Computed values

When a RhPb2(100) slab [I4/mcm, No. 140] is calculated with DFT (r2SCAN), the surface energy is 0.6 J/m².
When a MgCu2Si2(103) slab [I4/mmm, No. 139] is calculated with DFT (PBEsol), the surface energy is 1.2 J/m².
When the (01-12) surface of gamma2-Mn5Al8 [R3m] is calculated with DFT (r2SCAN), the surface energy is 1.6 J/m².
We ran DFT (r2SCAN) on a ZnBe2N2(01-11) slab [P-3m1, No. 164] and found that its surface energy is 0.8 J/m².
We ran r2SCAN+D4 on an antimony selenide bromide(101) slab [Pnma, No. 62] and found that its surface energy is 0.2 J/m².
When the (331) surface of VFeSb [F-43m] is calculated with r2SCAN+rVV10, the surface energy is 1.9 J/m².
We ran DFT (r2SCAN) on the (103) surface of MnNi2Pt3 [P4/mmm] and found that its surface energy is 2.1 J/m².
When a Tm2Rh3Ge(12-32) slab [R-3m, No. 166] is calculated with DFT (r2SCAN), the surface energy is 1.7 J/m².
When an AgMg2AlS4(112) slab [I-4, No. 82] is calculated with DFT (r2SCAN), the surface energy is 0.7 J/m².
We ran DFT (r2SCAN) on a monoclinic Cu2SiS3(021) slab (remark: may be polar) and found that its surface energy is 0.5 J/m².
We ran DFT (r2SCAN) on a LaY(BO3)2(011) slab [Pmn21, No. 31] and found that its surface energy is 0.9 J/m².
We ran DFT (r2SCAN) on a La2SnO(001) slab [P21/c, No. 14] and found that its surface energy is 0.8 J/m².